Simulation summary

LiNbO<sub>3</sub> [R3c], LiNbO<sub>3</sub> prototype, uniaxial deformation normal to the (10-10) plane, zero transverse strain by DFT (r2SCAN) (remark: not checked against measurements; the functionals may not fail in the same way) → σ<sub>ideal</sub> (uniaxial strain, first true-stress peak) 10.0 GPa, engineering tensile strain at peak stress 7.5 %, ideal strength normalized by the longitudinal modulus 0.048
clean (110) surface of RuAl, surface Ru atom (bonded to 6 Al and 4 Ru, and to S of the adsorbate; 0.1 Å above the adsorbate-free surface's top heavy atom) beside reacted EtSH (split into C2H5S (on Ru) and H (on Ru)), surface concentration Γ = 1.00 nm⁻² by r2SCAN ΔSCF on r2SCAN+rVV10 geometries (remark: its lab check passed, but had no case like this; other products may be lower) → XPS chemical shift of Ru 3d5/2 from the substrate component 0.34 eV, Ru 3d5/2 initial-state shift vs. the substrate line 0.39 eV, relaxation contribution to the Ru 3d5/2 chemical shift with respect to the substrate peak -0.05 eV
Σ41 (338)[1-10] symmetric tilt grain boundary in bcc Ta by DFT (r2SCAN) (remark: not checked against measurements; may depend on the cell's size) → separation work with plain, relaxed crystal surfaces as the final state 4.70 J/m2
HfF4(100) with one added HfF4 unit, reaction Hf* + F* + H2(g) → HfH* + HF(g) at the added Hf atom (originally bonded to 6 F), 1.52 nm² cell by ωB97M-V//r2SCAN+rVV10 (remark: not checked against measurements) → reaction energy of the ligand's uptake 1.95 eV
cubic BAs [F-43m], Sb-for-B substitution by hybrid DFT (HSE06) (remark: a further charge may be stable) → most positive stable charge 2 e, lowest thermodynamically stable charge state 0.00 e
Cu-substituted IrSi(011) (Si-terminated, one Si → Cu, site depth 2.7 Å), shortest axis b, longest axis c by RPBE on rescaled rev-vdW-DF2 geometries (remark: the same calculation in rev-vdW-DF2 missed its lab check on pure metals) → E<sub>f</sub>(Cu_Si) with respect to solid Cu and Si 2.65 eV, solute segregation energy (zero at the corresponding site 4.5 Å deep, negative where this site is more stable) 0.09 eV
β-Si3N4(0001) with 6.0 Si-H and 6.0 NH per nm², surface Si atom (bonded to 3 N, and to O of the adsorbate; 0.1 Å below the adsorbate-free surface's top heavy atom) beside reacted atomic O (turned into OH (with H from the slab, on Si)), coverage 0.67 per nm² by r2SCAN+rVV10 (remark: other products may be lower) → minimum bond distance r<sub>min</sub>(Si–N) 1.71 Å, longest Si–N bond length 1.74 Å, surface–adsorbate Si–O bond length 1.64 Å
dissociative electron attachment to gas-phase Li(allyl) yielding allyl⁻ and Li by CCSD(T)//ωB97X-D3(BJ) (remark: not checked against measurements) → E<sub>th</sub> (thermochemical, 0 K) 1.68 eV
Si<sub>3</sub>H<sub>8</sub>(ads) on CoSi(100) with Co/Si termination by rev-vdW-DF2 (remark: this method missed its lab check on binding energies; an adsorbate has partly split; some starts fell apart, so it may be short-lived) → ΔG<sub>ads</sub> (harmonic approximation, 200 °C, 10 Pa) -2.01 eV, ΔG<sub>ads</sub> (harmonic approximation, 300 °C, 10 Pa) -1.70 eV, ΔG<sub>ads</sub> (harmonic approximation, 400 °C, 10 Pa) -1.40 eV
SiH<sub>3</sub>OH on the (321) surface of molybdenum by r2SCAN+rVV10//rev-vdW-DF2 (remark: the same calculation in rev-vdW-DF2 missed its lab check on binding energies; some starts fell apart, so it may be short-lived) → ΔG<sub>ads</sub> (harmonic approximation, 200 °C, 10 Pa) -1.42 eV, ΔG<sub>ads</sub> (harmonic approximation, 300 °C, 10 Pa) -1.14 eV, ΔG<sub>ads</sub> (harmonic approximation, 400 °C, 10 Pa) -0.87 eV
surface reaction SiI(CH<sub>3</sub>)<sub>3</sub>_ads → SiI(CH<sub>3</sub>)<sub>2</sub>_ads + CH<sub>3</sub>_ads over Cu(111) by r2SCAN+rVV10//rev-vdW-DF2 (remark: not checked against measurements; an adsorbate has partly split) → ΔE<sub>rxn</sub> (species adsorbed separately) -0.10 eV
clean tungsten (110) surface, reaction [C2H3O2]* + Ta(NMe2)5 → NMe2* + [C2H3O2]Ta(NMe2)4* (Ta(NMe2)5 = pentakis(dimethylamido)tantalum) at a full inhibitor layer of acetic acid (bound by AcOH → C2H3O2* + ½ H2; 7.4 per nm²), less one molecule per cell,, supercell area 1.48 nm², p<sub>gas</sub> = 10 Pa by transition-state theory on optB88-vdW//r2SCAN+rVV10 (remark: not checked against measurements; from a constrained structure, not a true saddle; with estimated vibrations) → log10(k/s⁻¹) from the adsorbed state at 250 °C -68.0
cation-codoped polar orthorhombic HfO<sub>2</sub> containing In (3.12% of cation sites) and Ta (3.12% of cation sites), σ = 0, single SQS configuration, Hf<sub>30</sub>InTaO<sub>64</sub> by r2SCAN+rVV10 (remark: not checked against measurements) → a lattice parameter 5.231 Å, unit-cell dimension along the b axis 5.017 Å, c-axis lattice constant 5.044 Å
gaseous (allyl)(cyclopentadienyl)palladium (PdCp(allyl)), C atom (bonded to 2 H, C and Pd; one of 2 alike), isolated molecule by HSE06 ΔSCF on r2SCAN+rVV10 geometries (remark: its lab check passed, but lacked some of these elements) → C 1s BE (vs. E<sub>vac</sub>, one-point calibration to experiment) 290.00 eV, ΔBE(C 1s) vs. gas-phase CH<sub>4</sub> (reference C bonded to 4 H) -0.84 eV
aluminum- and antimony-doped TiO<sub>2</sub> anatase (1 Al and 1 Sb in place of titanium in 8 formula units), stress-free P-42m cell, most stable atomic arrangement found by r2SCAN+rVV10 (remark: not checked against measurements) → O-projected weight of the valence band edge 0.97, CBM Ti fraction 0.98
trigonal YOF, Ru at an interstitial site by DD-RSH-CAM (remark: a lower state may be missing; less sure for a partly filled d or f shell; the carriers may be the host's own; a charge may not be stable; the host's gap may be too wide; this method missed its lab check) → trap level E<sub>t</sub> − E<sub>v</sub> (+3/+4) 1.85 eV, trap depth E<sub>c</sub> − E<sub>t</sub> (+3/+4) 6.68 eV
Re [P6<sub>3</sub>/mmc], dissolved Ti by DFT (r2SCAN) (remark: this method missed its lab check on differences between solutes) → equilibrium activation enthalpy of vacancy-assisted diffusion, with its most stable site as the zero of energy 4.61 eV
an adatom of Au on free-standing monolayer GaSe by r2SCAN+rVV10 (remark: not checked against measurements) → formation energy of the neutral defect relative to bulk fcc Au 2.89 eV
diamond cubic Si [Fd-3m], interstitial Ar, neutral, 1e20 defects/cm³ by PBEsol (partly with r2SCAN force constants) + T-matrix and Boltzmann transport (remark: the same calculation in r2SCAN missed its lab check) → average phonon-defect scattering rate at 1 THz 0.16 ns⁻¹, average phonon-defect scattering rate at 1.5 THz 0.97 ns⁻¹, average phonon-defect scattering rate at 2 THz 4.4 ns⁻¹, average phonon-defect scattering rate at 3 THz 83 ns⁻¹, average phonon-defect scattering rate at 4 THz 110 ns⁻¹, average phonon-defect scattering rate at 6 THz 150 ns⁻¹
a single H adatom on bare rutile TiO2(110) by transition-state theory on rev-vdW-DF2 (remark: the same calculation in r2SCAN+rVV10 missed its lab check on barriers; depends on the slab's thickness; the prefactor is assumed, and may be tenfold off) → k<sub>hop</sub>,2 per path, second-easiest direction (T = 25 °C) 8.8e-25 s⁻¹, k<sub>hop</sub>,2 per path, second-easiest direction (T = 100 °C) 2.8e-17 s⁻¹, k<sub>hop</sub>,2 per path, second-easiest direction (T = 250 °C) 1.1e-08 s⁻¹, k<sub>hop</sub>,2 per path, second-easiest direction (T = 400 °C) 0.00067 s⁻¹
gas-phase dissociative electron attachment e⁻ + AlH2(NEtMe2) → AlH2⁻ + NEtMe2 by ωB97M-V//ωB97X-D3(BJ) (remark: not checked against measurements) → E<sub>th</sub> (thermochemical, 0 K) 0.01 eV
AlH(CH<sub>3</sub>)<sub>2</sub>F* + TiF<sub>3</sub>* -> Ti(CH<sub>3</sub>)F<sub>3</sub>* + AlH(CH<sub>3</sub>)F* on γ-TiAl(110) with Al termination by rev-vdW-DF2 (remark: this method puts whole depositions too far uphill) → ΔE<sub>rxn</sub> (species adsorbed separately) -0.70 eV
m-HfO<sub>2</sub> (-111) slab in vacuum (P21/c, 5 cation layers), O adatoms bound as peroxide, 1 per 44 Å² on each surface by r2SCAN+rVV10 (remark: not checked against measurements) → effective CN in cation plane 1, numbered from the surface inward and averaged over both faces 6.2, effective CN in cation plane 2, numbered from the surface inward and averaged over both faces 6.8, effective CN in cation plane 3, numbered from the surface inward and averaged over both faces 6.7
RbIn4 [I4/mmm], r2SCAN structure by LAK → mean Fermi velocity v<sub>F</sub> 9.65 ×10⁵ m/s
NiSi(010) (bare, space group Pnma, shortest axis b), reaction [C4H9S]* + HfCl4 → Cl* + [C4H9S]HfCl3* at a full inhibitor layer of butanethiol (bound by BuSH → C4H9S* + H*; 4.4 per nm²), supercell area of 1.13 nm² by optB88-vdW//r2SCAN+rVV10 (remark: not checked against measurements; other bonds change too; the slab has a lower form) → reaction energy with the products still adsorbed, referenced to the separated reactants -0.91 eV, reaction energy from the separated reactants to the separated products 1.40 eV
(111) intrinsic stacking fault in a zinc-blende CdTe<sub>0.833</sub>Se<sub>0.167</sub> random alloy, segregation-free by PBEsol on r2SCAN geometries (remark: the same calculation in r2SCAN missed its lab check) → specific fault energy 10.1 mJ/m²
CH3CNC* dissociation to CH2CNC* + H* at the (10-15) surface of ruthenium by RPBE//rev-vdW-DF2 (remark: not checked against measurements) → ΔE<sub>rxn</sub> (species adsorbed separately) 0.09 eV
gas-phase dissociation CF3CF=CHF → CHF=CF + CF3, parent molecule: (Z)-1,2,3,3,3-pentafluoropropene by PBE0-D3(BJ)//ωB97X-D3(BJ) (remark: not checked against measurements) → D_0 4.51 eV
bare α-quartz SiO2(0001), closed by siloxane bridges, recoil ejection of O from the surface, O knocked outward at 0° to the surface normal, no atom higher, 2 O-Si bonds to the substrate, 1.44 nm² supercell at 0 K by r2SCAN molecular dynamics (remark: not checked against measurements) → recoil energy threshold 10.2 eV, ratio of the threshold recoil energy T<sub>th</sub> to the fixed-atom removal energy E<sub>rem</sub> 1.13
polar Pca2₁ phase of Hf<sub>0.5</sub>Zr<sub>0.5</sub>O<sub>2</sub> with 6.25 cat.% Gd and compensating vacancies on 1.56% of O sites, on a (001) polar-phase template at +3% epitaxial strain, in its own energetically favored orientation, one Hf<sub>15</sub>Zr<sub>15</sub>Gd<sub>2</sub>O<sub>63</sub> quasirandom configuration by DFT (LDA) (remark: not checked against measurements) → energy relative to the polar o-phase (Pca2_1) film -23.1 meV per formula unit
reaction cyclo[CH(SiCl3)CHCHCHCH]* → cyclo[CH(SiCl2)CHCHCHCH]* + Cl* on Si-terminated hexagonal MoSi2(10-11) by harmonic transition-state theory on RPBE//rev-vdW-DF2 (remark: the barrier may be too low, as DFT didn't follow the whole path) → log10(k<sub>f</sub>/s⁻¹) at 200 °C -2.9, log10(k<sub>f</sub>/s⁻¹) at 300 °C -0.1, log10(k<sub>f</sub>/s⁻¹) at 400 °C 1.8, log10 of the reverse rate constant in s⁻¹ at 300 °C, per site at unit coverages -1.9, log10 of the reactive sticking coefficient at 300 °C -17.5
interstitial hydrogen near the interfaces of a ZrO<sub>2</sub>/SiO<sub>2</sub> bilayer dielectric on Si(001), depth 6.5 Å in Si at interface 1 (top (001) Si face against SiO<sub>2</sub>), bonded to 2 Si in charge state +1 and to 1 Si in charge state -1 by hybrid DFT (HSE06) (remark: one site in one model; a metastable level; this method missed its lab check) → energy of the 0/-1 charge transition level above the valence-band maximum of silicon 0.68 eV, E<sub>CBM</sub>(Si) − ε(0/-1) 0.45 eV, (0/-1) charge transition level above the VBM of amorphous SiO<sub>2</sub> 4.66 eV, (0/-1) charge transition level below the CBM of amorphous SiO<sub>2</sub> 2.81 eV, (0/-1) charge transition level above the VBM of amorphous ZrO<sub>2</sub> 3.78 eV, (0/-1) charge transition level below the CBM of amorphous ZrO<sub>2</sub> 1.28 eV